titanium impurity at the CSL Σ3 (111)[1-10] symmetric tilt boundary in face-centred cubic copper (replacing Cu at the grain-boundary plane, solute density 1/0.66 nm⁻²) was studied in DFT (r2SCAN) (remark: this method missed its lab check), where its impurity segregation energy with respect to the substitutional position in bulk Cu (negative = attractive) equals 0.05 eV.